Q: What does DFT (PBEsol) give for the (010) surface of MgY2HfO6 (P21/c) (8.5 Å film)?
A: The CBM depth below vacuum is 2.62 eV.

Q: What does PET-MAD-S 1.6 (machine-learned potential) give for the Nb2Rh (101) surface (I4/mcm, no. 140) (8.0-Å-thick slab)?
A: The E_surf is 2.42 J/m^2.

Task: estimate the r2SCAN meta-GGA result for the CoPt2 (110) surface (I4_1/amd, no. 141) (4.0-Å-thick slab).
Answer: E_vac − E_F 4.77 eV

Q: What does HSE06 hybrid DFT give for the (100) surface of YTi2Ir2 (I4/mmm) (6.3 Å film)?
A: The density of states N(E) averaged over approximately E_F ± 0.2 eV is 0.739 states/eV per atom.

Task: estimate the TM result for the InSeO3F (100) surface (P2_1/m, no. 11) (8.4-Å-thick slab).
Answer: ionization potential (IP) 7.70 eV

Q: What does DFT-LDA give for In2AlAs3 (Pm)?
A: The calculated energy gap between occupied and unoccupied states is 0.043 eV.

Q: What does DFT (PBEsol) give for Sr4ZnIn (P4/mmm, no. 123)?
A: The density of states N(E) averaged over approximately E_F ± 0.2 eV is 0.756 states/eV per atom.

Q: What does AM05 give for Si substituting for As in KZnAs (P-6m2) (1 in 12) (remark: doubtful: it includes the strain energy of another functional's geometry)?
A: The ΔE_sub is 1.73 eV.